Computed values

## Ni<sub>3</sub>Cu<sub>2</sub>Ga in No. 12
SevenNet-l3i5 (machine-learned potential) results
remark: doubtful
V/N: 11.4 Å³/atom